formula, symmetry, case, method, remark, result
tetragonal Sc5Bi4Te, "I4/m, tetragonal", "(100) surface plane, 9.3 Å film", HISS, -, N(E) within ~0.2 eV of EF 0.311 states/eV per atom
monoclinic ordered Ba0.75Sr0.25, "C2/m, monoclinic", "(100) surface plane, 9.2 Å film", vdW-DF, -, N(E) within ~0.2 eV of EF 1.074 states/eV per atom
Sc6GeTe5, C2/m, "(100) surface, 10.0 Å film", DFT (PBEsol), -, N(E) within ~0.2 eV of EF 0.677 states/eV per atom
tetragonal SrLa4Te5, "I4/mmm, tetragonal", -, DFT (PBEsol), -, N(E) within ~0.2 eV of EF 0.606 states/eV per atom; G_VRH 25.16 GPa; E_Hill 65.64 GPa; elastic constant C11 92.66 GPa; elastic constant C12 67.33 GPa; elastic constant C13 10.77 GPa
tetragonal YIrPtSi2, "P4/nmm, tetragonal", "(100) surface plane, 4.1 Å film", optB88-vdW, -, N(E) within ~0.2 eV of EF 0.762 states/eV per atom
orthorhombic SrNiIn4, "Cmcm, orthorhombic", "(110) surface plane, 4.3 Å film", r2SCAN meta-GGA, doubtful, N(E) within ~0.2 eV of EF 0.667 states/eV per atom
monoclinic NbMoS2Se2, "Cm, monoclinic", "two-dimensional structure, 2 layers", HSEsol, -, N(E) within ~0.2 eV of EF 0.336 states/eV per atom
trigonal Co2PtNiCu4, "P3m1, trigonal", "(11-20) surface plane, 3.8 Å film", HSE06 hybrid DFT, -, N(E) within ~0.2 eV of EF 0.198 states/eV per atom; spin polarization near the Fermi level 3.73 %; maximum site-projected spin moment 2.201 μB
tetragonal Nb3B2, "P4/mbm, tetragonal", "(101) surface plane, 5.8 Å film", DFT (PBEsol), -, N(E) within ~0.2 eV of EF 0.680 states/eV per atom
Ti2W2CN, I-4m2, "(100) surface, 6.3 Å film", r2SCAN meta-GGA, -, N(E) within ~0.2 eV of EF 0.619 states/eV per atom
tetragonal BaTiPt, "P4/nmm, tetragonal", "(101) surface plane, 11.6 Å film", r2SCAN+SOC, -, N(E) within ~0.2 eV of EF 1.205 states/eV per atom
orthorhombic W2B3, "Imm2, orthorhombic", "(100) surface plane, 4.5 Å film", HSE06 hybrid DFT, -, N(E) within ~0.2 eV of EF 0.242 states/eV per atom
orthorhombic TaW3Mo4, "Immm, orthorhombic", -, DFT (PBEsol), -, N(E) within ~0.2 eV of EF 0.495 states/eV per atom
orthorhombic CrIrCo2, "Cmcm, orthorhombic", "(001) surface plane, 4.0 Å film", HSE06 hybrid DFT, -, N(E) within ~0.2 eV of EF 0.306 states/eV per atom; spin polarization near the Fermi level 0.27 %; maximum site-projected spin moment 3.052 μB
tetragonal Ta2NbGe2, "P4/mbm, tetragonal", "(100) surface plane, 10.2 Å film", vdW-DF2, -, N(E) within ~0.2 eV of EF 0.651 states/eV per atom
rhombohedral Sc4PtCu2Ga, "R-3m, rhombohedral", "(10-10) surface plane, 6.6 Å film", r2SCAN meta-GGA, -, N(E) within ~0.2 eV of EF 0.648 states/eV per atom
tetragonal CaRhN, "P4/mmm, tetragonal", "(110) surface plane, 5.0 Å film", r2SCAN meta-GGA, -, N(E) within ~0.2 eV of EF 0.333 states/eV per atom
orthorhombic SnGeTe3, "Ima2, orthorhombic", "(010) surface plane, 12.6 Å film", DFT (PBEsol), doubtful, N(E) within ~0.2 eV of EF 0.335 states/eV per atom
hexagonal Mg5Bi, "P-62m, hexagonal", "(10-10) surface plane, 4.8 Å film", HSE06 hybrid DFT, doubtful, N(E) within ~0.2 eV of EF 0.557 states/eV per atom
Zr2Ag4Zn3, Fmmm, "(001) surface, 20.1 Å film", r2SCAN meta-GGA, -, N(E) within ~0.2 eV of EF 0.538 states/eV per atom
rhombohedral Bi2SbTe, "R-3m, rhombohedral", "(11-20) surface plane, 11.5 Å film", HSE06 hybrid DFT, doubtful, N(E) within ~0.2 eV of EF 0.189 states/eV per atom
Co3Cu, P4/mmm, "(110) surface, 5.2 Å film", DFT (PBEsol), -, N(E) within ~0.2 eV of EF 1.288 states/eV per atom; spin polarization near the Fermi level -71.89 %; maximum site-projected spin moment 1.839 μB
tetragonal TiMn2Ga5, "I4/mmm, tetragonal", "(100) surface plane, 3.8 Å film", r2SCAN meta-GGA, -, N(E) within ~0.2 eV of EF 0.549 states/eV per atom; spin polarization near the Fermi level -17.88 %; maximum site-projected spin moment 4.199 μB
hexagonal Pd6Ge2As, "P-62m, hexagonal", -, rMS-RPBEl, -, N(E) within ~0.2 eV of EF 0.194 states/eV per atom